Simulation summary

Calculations on the etch step (*O)2SiF2 + H2O(g) → (*O)SiF2(OH) + *OH (H2O breaking the Si-O back bond; once the site has reacted with 1 HF) on hydroxylated α-quartz SiO2(10-10) with 7.6 vicinal silanols nm⁻² (1.31 nm² cell) with r2SCAN+rVV10 yield a length of the new Si-O bond in the product of 1.61 Å and a length of the new O-H bond in the product of 0.98 Å. With a mean-field microkinetic model on RPBE//rev-vdW-DF2 (worse than guessing on published processes), we obtain for thermal-mode ALD Ru on Ru(10-11) (precursor: Ru(CH2C(CH3)C(CH3)CH2)(CO)3, co-reactant: NH3) (doses: 10 Pa for 2 s then 100 Pa for 10 s, with 5 s purges, dmbd: 2,3-dimethylbutadiene) (remark: this model missed its lab check; the precursor already loosens a ligand as it lands; the model has no sink for the precursor's carbon, so any that stays limits growth; no growth of Ru; that may be false, as this functional puts deposition too far uphill) a net Ru growth per cycle (400 °C) of 0.065 atoms/nm². Calculations on monoclinic (P21/c) ZrO2 with Al on 6.25% of cation sites and H on 3.12% of anion sites (stress-free, one quasi-random Zr30Al2O62H2 cell) with r2SCAN+rVV10 yield a monoclinic angle of 99.6 degrees and a volume per cation site of 34.71 Å³. Calculations on the band of the antisymmetric Co-O stretch of O bonded to three Co (2 modes per cell) at the reacting site after the step MoO2Cl2 → MoOCl2* + O* on clean Co(0001) surface (0.8 nm² cell) with r2SCAN+rVV10 (remark: not checked against measurements; the product may have lower forms) yield an infrared intensity (per cell, field normal to the surface) of 0.0 km/mol. With binary-encounter-Bethe (BEB) theory on Hartree-Fock orbitals with an ωB97M-V threshold, we obtain for gaseous ReO3Me (name: methyltrioxorhenium) (remark: not checked against measurements) an electron-impact ionization rate coefficient (Maxwellian electrons, kT = 2 eV) of 8.8e-17 m³/s, an electron-impact ionization rate coefficient (Maxwellian electrons, kT = 3 eV) of 1e-15 m³/s, an electron-impact ionization rate coefficient (Maxwellian electrons, kT = 5 eV) of 8.6e-15 m³/s and an electron-impact ionization rate coefficient (Maxwellian electrons, kT = 10 eV) of 5.6e-14 m³/s. Calculations on gaseous SiMe(OEt)3 (name: triethoxy(methyl)silane) with binary-encounter-Bethe (BEB) theory on G0W0 levels//ωB97X-D3(BJ) (remark: not checked against measurements) yield an electron-impact ionization rate coefficient (Maxwellian electrons, kT = 2 eV) of 4.2e-16 m³/s, an electron-impact ionization rate coefficient (Maxwellian electrons, kT = 3 eV) of 4.1e-15 m³/s, an electron-impact ionization rate coefficient (Maxwellian electrons, kT = 5 eV) of 3.1e-14 m³/s and an electron-impact ionization rate coefficient (Maxwellian electrons, kT = 10 eV) of 1.8e-13 m³/s. With RPBE//rev-vdW-DF2, we obtain for the loss of one H atom from adsorbed CH3CH(CH3)OH to the Ir(111) surface, leaving CH3CH(CH2)OH* and H*, at a CH2CHCH2 precoverage of 2.9 per nm² (1.03 nm² cell) (remark: the layer rearranges into a higher form than its reference, and a lower one may exist; any barrier to entering the layer is left out) an energy of the transition state relative to the gas-phase reactant of 2.08 eV. Calculations on an intermediate of the gas-phase ligand exchange Sc(Me-amd)Cp2 + BH3 → ScHCp2 + BH2N(C(CH3)(NCH3))(CH3) (singlet, with both the old and the new bonds; Me-amd: N,N'-dimethylacetamidinate) with PW6B95-D3(BJ)//ωB97X-D3(BJ) (remark: not checked against measurements) yield an enthalpy at 298 K relative to the separated reactants of -165.7 kJ/mol. With TASK on r2SCAN geometries, we obtain for Hf-doped GaAs (F-43m, 6.25% of Ga sites substituted, 1.4×10²¹ cm⁻³) (periodic array of neutral dopants, at the undoped r2SCAN lattice, no spin-orbit coupling) (remark: not checked against measurements) a computed band gap of the undoped host of 1.537 eV. Calculations on the reaction Al(dmap)(CH3)2* → Al(dmap)(CH3)* + CH3* on Al-terminated Ni2Al3(10-11) (dmap: 1-dimethylamino-2-propoxide) with harmonic transition-state theory on RPBE//rev-vdW-DF2 (remark: the saddle has no imaginary mode on a rigid slab) yield a log10 of the forward rate constant in s⁻¹ (200 °C) of 6.7, a log10 of the forward rate constant in s⁻¹ (300 °C) of 7.6, a log10 of the forward rate constant in s⁻¹ (400 °C) of 8.2, a log10 of the backward rate constant in s⁻¹ (300 °C, per site at unit coverages) of -0.1 and a log10 of the reaction probability per collision from the gas (300 °C) of -9.0. Calculations on the reaction Al-O + NH3 → Al-NH2 + H-O of one molecule with one Al-O bond in glassy Al3O3N (at one 1.86 Å bond picked as typical, with the attacked Al bonded to 5 O and 1 N, and the leaving O to 3 Al at angles of 129° and 140° to the bond) with r2SCAN on r2SCAN+rVV10 geometries (remark: not checked against measurements; a learned potential made the glass; other bonds change too; the search is unsure in glasses with a metal; includes a lasting rearrangement of the glass) yield an energy of the molecule beside the bond before it reacts (relative to the free gas and the empty glass) of 2.53 eV. With ωB97X-D3(BJ), we obtain for the transition state for the gas-phase ligand-exchange reaction ZrF4 + BCl3 → ZrClF3 + BCl2F (singlet path, step 2 of 2) a B-F distance (bond that the reaction forms) of 1.43 Å and a B-F Mayer bond order (bond that the reaction forms) of 0.84. Calculations on Hf on Y's site next to a vacancy of Y in cubic Y2O3 (space group Ia-3) (charge -1, spin 1/2, on the Y site with 6 O at a mean 2.28 Å and the Y site with 6 O at a mean 2.28 Å, about C1 symmetry, nucleus: O with 3 Y at 2.28 to 2.40 Å, with the most spin) with r2SCAN on HSE06 geometries (remark: this charge is never the stable one) yield a quadrupole coupling eQVzz/h of ¹⁷O of -14.2 MHz and a net spin on the atom (in its Voronoi cell) of 0.788 electrons. With RPBE on rescaled r2SCAN geometries, we obtain for interstitial bromine in Al3Ru2 (space group I4/mmm) (most stable site, Br next to 2 Al and 4 Ru, host Al displaced off the lattice sites, Br taken from HBr with release of H2) (remark: not checked against measurements; the small cell strains the interstitial, raising its energy) a solution energy (without zero-point energy) of 6.67 eV and a solution energy (with zero-point energy from r2SCAN) of 6.69 eV. Calculations on the 9 O atoms (those within 4 Å of the defect) at an O vacancy (charge +2; the missing O was bonded to 4 Zn; nearest metals Zn at 2.1 Å, Zn at 2.4 Å, Zn at 2.6 Å, Zn at 3.0 Å and Ga at 3.2 Å) in a-Ga-Zn-O (cation ratio Ga:Zn = 1:5) with r2SCAN (remark: not checked against measurements; a learned potential made the glass; includes a lasting rearrangement of the glass; without the cell's charged background, about 0.2 eV higher per unit of positive charge) yield a mean initial-state O 1s binding-energy shift (relative to the same atoms without the defect) of 0.27 eV. With RPBE//rev-vdW-DF2, we obtain for Cl adatom on Ni/Si-terminated NiSi(111) with 7.8 Ni per nm² preadsorbed (1.16 nm² cell) (remark: the same calculation in rev-vdW-DF2 missed its lab check on clean surfaces) an adsorption energy (negative if bound) of -3.51 eV and a change in adsorption energy from the clean surface (positive if weaker) of -0.07 eV. With DD-RSH-CAM, we obtain for interstitial chlorine in β-Ga2O3 a distance from the Cl atom to its nearest neighbour, O (charge +3) of 1.50 Å. Calculations on a C atom (bonded to 2 H and C, and to Si of the surface) of intact adsorbed C2H4 on adsorbate-free (100) surface of Si0.5Ge0.5 with p(2×2)-ordered tilted dimers (coverage 0.82 per nm²) with PBEsol ΔSCF on r2SCAN+rVV10 geometries (remark: one random arrangement of the alloy) yield a core-level C 1s binding energy (from the vacuum level of the adsorbate-free surface, calibrated to one measured line) of 288.80 eV. Calculations on the exchange reaction Sn(CH3)2Cl2(g) + Al(CH3)3(g) → Sn(CH3)3Cl(g) + Al(CH3)2Cl(g) with ωB97M-V//ωB97X-D3(BJ) yield a Eckart tunneling factor at the highest transition state (100 °C) of 1, a Eckart tunneling factor at the highest transition state (200 °C) of 1, a Eckart tunneling factor at the highest transition state (300 °C) of 1 and a Eckart tunneling factor at the highest transition state (400 °C) of 1. Calculations on the recoil ejection of HfF4 from the surface of rearranged form of bare monoclinic HfO2(001), then modified (O replaced by 2 F: 11.4 per nm²) (kick along the outward normal to the group HfF4 as a whole with ligands that it shared with its neighbours, which has 2 Hf-O, 1 Hf-F and 4 F-Hf bonds to the surface and whose Hf lies 1.22 Å below the highest atom, 1.06 nm² cell at 0 K) with RPBE on r2SCAN geometries (remark: not checked against measurements) yield a frozen-atom removal energy (to take neutral HfF4 far away with every atom frozen) of 9.93 eV. With binary-encounter-Bethe (BEB) theory on G0W0 levels//ωB97X-D3(BJ), we obtain for gaseous W(CF3)Cl5 (name: pentachloro(trifluoromethyl)tungsten) (remark: not checked against measurements) a total electron-impact ionization cross section at 100 eV of 25.4 Å², a total electron-impact ionization cross section at 200 eV of 20.7 Å², a total electron-impact ionization cross section at 500 eV of 12.4 Å² and a total electron-impact ionization cross section at 1000 eV of 7.58 Å². Calculations on heavily doped GaAs (F-43m) with 3.12% substitution of Ga by Ti ([Ti] = 6.9×10²⁰ cm⁻³) (periodic array of neutral dopants, at the undoped r2SCAN lattice, site symmetry -42m, no spin-orbit coupling) with LAK on r2SCAN geometries (remark: not checked against measurements; another form is close in energy, and other methods may prefer it) yield a mean energy of the majority-spin Ti d level in the conduction band (above the valence band edge) of 1.72 eV, a bottom of the majority-spin Ti d level in the conduction band (above the valence band edge) of 1.15 eV, a top of the majority-spin Ti d level in the conduction band (above the valence band edge) of 2.52 eV, a filling of the majority-spin Ti d level in the conduction band of 0.0 % and a share on Ti of the majority-spin Ti d level in the conduction band of 64 %. With r2SCAN, we obtain for interstitial boron diffusion in CW (space group P-6m2) (on the way B takes a site of C and pushes that atom out, at the highest saddle for diffusion in three dimensions, B next to 2 C and 2 W) (remark: rough, from a coarse k-mesh) a relaxation volume of 9.8 Å³. With r2SCAN+rVV10, we obtain for the band of the Hf-Cl stretch of Cl bonded to Hf (mixed with the motion of the slab's own bonds; 2 modes per cell) at the reacting site after the step HfCl4 → HfCl3* + Cl* on clean α-Al2O3(0001) surface (1.4 nm² cell) (remark: such values missed their lab check in r2SCAN+rVV10; other bonds also changed, which the equation doesn't show; the product may have lower forms; less sure, as it couples to atoms that were held) a harmonic wavenumber (intensity-weighted mean) of 387 cm-1. Calculations on the surface-bound B atom on the Al-terminated NiAl(100) slab (1.5 B atoms/nm², most stable site) with BEEF-vdW on rescaled rev-vdW-DF2 geometries (remark: the same calculation in rev-vdW-DF2 missed its lab check on pure metals; the clean slab may be magnetic) yield an adsorption energy (B taken from gaseous BH3 minus 3/2 H2, negative if exothermic) of -0.99 eV. Calculations on Nb migration by the interstitial mechanism in W2C (space group P-31m) with PBEsol on r2SCAN geometries (remark: not checked against measurements) yield a migration barrier (along [001]) of 1.68 eV, a migration barrier (in all three dimensions) of 1.69 eV, a solution energy at the highest saddle (against bulk Nb) of 7.08 eV, an energy of the true interstitial above the lowest form, where it takes a host atom's site of 0.49 eV and a migration barrier as a true interstitial, never resting on a host atom's site of 1.20 eV. With r2SCAN on a learned potential's geometries, we obtain for an excess chlorine atom in a-TaC (mean over cells) (remark: a learned potential made the glass; too high, as those sites weren't relaxed in DFT) a median energy of its other sites above the most stable of 4.59 eV. With ωB97M-V//ωB97X-D3(BJ), we obtain for the reactant complex for gas-phase abstraction from Al(C2H5)3 by atomic oxygen to give Al(CH3CH)(C2H5)2 and OH (triplet) (remark: not checked against measurements) an enthalpy at 298 K relative to the separated reactants of -196.2 kJ/mol. Calculations on an F atom (bonded to Ge of the surface; one of 3 alike) of reacted ClF3 (split into Cl (on Ge) and 3 × F (on Ge)) on bare Ge(100), with buckled dimers (p(2×2)) (coverage 0.78 per nm²) with r2SCAN ΔSCF on r2SCAN+rVV10 geometries (remark: not checked against measurements; other products may be lower) yield a core-level F 1s binding-energy shift (relative to F bonded to Cl in gaseous ClF3, a mean over 3 such atoms) of -4.37 eV, an initial-state part of the F 1s shift (relative to F bonded to Cl in gaseous ClF3, a mean over 3 such atoms) of -2.38 eV and a final-state (screening) part of the F 1s shift (relative to F bonded to Cl in gaseous ClF3, a mean over 3 such atoms) of -1.99 eV. With PBEsol ΔSCF on r2SCAN+rVV10 geometries, we obtain for an N atom (in C4H13N2Si; bonded to 2 C and Si, and to Zr of the surface) of the adsorbed product of the step O-H* + SiH(NMe2)3 → O-SiH(NMe2)2* + HNMe2 on ZrO2(-111) (monoclinic, hydroxylated, bridging OH at 4.5 nm⁻²) (coverage 0.75 per nm²) (remark: not checked against measurements; the product may have lower forms) a core-level N 1s binding-energy shift (relative to N bonded to 2 C and Si in gaseous SiH(NMe2)3) of -0.02 eV. With ωB97X-D3(BJ), we obtain for the gas-phase In(CH3)2F + Al(CH3)3 ligand-exchange product complex before dissociation into In(CH3)3 and Al(CH3)2F (singlet) a In-F distance (bond that the reaction breaks) of 2.21 Å, a In-F Mayer bond order (bond that the reaction breaks) of 0.23, a Al-C distance (bond that the reaction breaks) of 2.15 Å, a Al-C Mayer bond order (bond that the reaction breaks) of 0.63, a In-C distance (bond that the reaction forms) of 2.36 Å and a In-C Mayer bond order (bond that the reaction forms) of 0.49. With r2SCAN, we obtain for an O atom (bonded to 3 In and 1 Zn at 1.96 to 2.44 Å) in a-In-Zn-O (cation ratio In:Zn = 1:5) (defect-free, quenched sample 5) (remark: such values missed their lab check; a learned potential made the glass) a quadrupole coupling C_Q of ¹⁷O of 2.69 MHz and a field-gradient asymmetry η of 0.44.